Simulation summary

HISS run on PON in C2 finished: HISS-predicted energy gap = 7.82 eV, computed E_g^dir − E_g (HISS) = 0.25 eV
HISS run on In4Te4SeS in P1 finished: HISS-predicted energy gap = 2.06 eV, computed E_g^dir − E_g (HISS) = 0.00 eV
HISS run on KIO3 (potassium iodate) in R-3 finished: HISS-predicted energy gap = 6.28 eV, computed E_g^dir − E_g (HISS) = 0.15 eV; vs observed: KIO3 (P1): optical gap 4.02 eV (single crystal, 298 K, optical absorption edge)
HISS run on Nowotny–Juza lithium zinc phosphide finished: HISS-predicted energy gap = 2.15 eV, computed E_g^dir − E_g (HISS) = 0.89 eV; vs observed: band gap 2.04 eV (half-Heusler)
HISS run on Zr(SO4)2 (zirconium sulphate) in P-3m1 finished: HISS-predicted energy gap = 6.50 eV, computed E_g^dir − E_g (HISS) = 0.04 eV
HISS run on K5Br7 in C2/m finished: HISS-predicted energy gap = 3.78 eV, computed E_g^dir − E_g (HISS) = 0.07 eV
HISS run on K3RhH4F10 in P-1 finished: HISS-predicted energy gap = 5.79 eV, computed E_g^dir − E_g (HISS) = 0.00 eV
HISS run on Ca3(BH4)3As in P-43m finished: HISS-predicted energy gap = 2.70 eV, computed E_g^dir − E_g (HISS) = 0.00 eV
HISS run on Cu3GaTe2I2 in P-4m2 finished: HISS-predicted energy gap = 1.63 eV, computed E_g^dir − E_g (HISS) = 0.00 eV
HISS run on Na3Sn2Cl7 in P1 finished: HISS-predicted energy gap = 4.29 eV, computed E_g^dir − E_g (HISS) = 0.11 eV
HISS run on CaSnSiS4 in Pnma finished: HISS-predicted energy gap = 3.44 eV, computed E_g^dir − E_g (HISS) = 0.16 eV
HISS run on K4LiTa3O10 in P6_3mc finished: HISS-predicted energy gap = 4.63 eV, computed E_g^dir − E_g (HISS) = 0.00 eV